Computed values

Ti<sub>5</sub>MoN<sub>6</sub> (space group P4/mmm, #123); r2SCAN+SOC; computed band-gap energy 0.00 eV